compound & system & method & remark & solute segregation energy to the free surface of MoSi₂, substitutional bulk reference, most favourable site on either fracture surface (negative favours segregation) [eV] \\
\hline
Zn_Mo at the (112)[1-10] symmetric tilt grain boundary in C11b MoSi₂ & solute coverage of one atom per 0.82 nm² & r²SCAN & not checked against measurements & -3.22 \\